formula, space group, method, mean electron effective mass [m_e]
RhNaSe2, "R-3m, no. 166", DFT (r2SCAN), 0.31